DFT results

| compound | space group | case | functional | remark | result |
|---|---|---|---|---|---|
| rubidium palladium hydride (Rb$_2$PdH$_2$) | I4/mmm | - | r²SCAN+rVV10+SOC | - | volume 23 Å³ per atom |
| Rb$_2$B$_2$Se$_7$ | P$\bar{1}$ | substitutional Al impurity at the B site, 1/8 substitution | HSE06 | - | lattice constant a 7.531 Å; lattice constant b 9.045 Å; lattice constant c 11.46 Å; mean distance from the doped site to its 4 nearest neighbours 2.379 Å; change in volume per atom 1.675 % |
| Ga4Al2PSb4As | P1 | - | PET-OMat-S (machine-learned potential) | - | formation energy -0.2 eV per atom |
| zinc-blende beryllium selenide | - | substitutional Ir impurity at the Be site, 1/27 substitution | HSE06 | - | theoretical gap between filled and empty levels 1.331 eV; net spin moment of the cell 3 μB; largest spin moment on one atom 1.552 μB |
| ScBr$_2$I | C2/m | - | r²SCAN+D3(BJ) | - | hole mass (harmonic mean over directions) 0.750 m_e |
| beryllium cadmium telluride (BeCd$_4$Te$_5$) | Imm2 | (100)-oriented surface, d$_{slab}$ = 8.9 Å | HSE06 | - | mean distance to the nearest neighbour 2.641 Å; distance between the film's outermost nuclei 7.499 Å; shortest distance between two atoms 2.381 Å |
| MgRh2Al | P4/mmm | (110) surface, 8.5 Å film | PBEsol | - | work function 4.5 eV |
| gallium aluminum phosphide (Ga$_2$Al$_3$P$_5$) | R3m | (11$\bar{2}$0)-oriented surface, d$_{slab}$ = 7.7 Å | HSE06 | - | ionization potential 6.1 eV |
| silver gallium tin antimonide (Ag$_4$GaSnSb$_2$) | Pmm2 | - | r2SCAN | - | density of states within about 0.4 eV of the Fermi level 0.306 states/eV per atom |
| rubidium potassium cobalt hydride (Rb$_2$KCoH$_6$) | Fm$\bar{3}$m | (110)-oriented surface, d$_{slab}$ = 5.9 Å | HISS | - | ionization potential 4.8 eV |
| hafnium tantalum telluride (Hf$_2$TaTe$_6$) | C2/m | - | r²SCAN+D3(BJ) | - | theoretical band gap 0.0 eV |
| magnesium palladium antimonide (MgPd$_{14}$Sb) | P4/mmm | - | HSE06 | - | density of states within about 0.4 eV of the Fermi level 0.697 states/eV per atom |
| intermetallic YPtAg | Cmcm | - | MACE-MPA-0 (machine-learned potential) | without LO-TO splitting | highest zone-center phonon frequency 148 cm⁻¹ |
| Cu6Zn | R-3 | (10-11) surface, 12.7 Å film | LDA | doubtful: it includes the strain energy of another functional's geometry | surface energy 2.1 J/m² |
| intermetallic MgLaPd$_2$Al | P4/nmm | - | SevenNet-0 (machine-learned potential) | - | elastic constant C44 15.96 GPa; Poisson's ratio (Hill average) 0.427; longitudinal speed of sound in a polycrystal 3.723 km/s; transverse speed of sound in a polycrystal 1.331 km/s; elastic Debye temperature 164.0 K |
| portlandite (CaH$_2$O$_2$) | - | neutral Ca vacancy defect, supercell of 45 atoms | TASK | - | net spin moment of the cell 2 μB; largest spin moment on one atom 0.203 μB |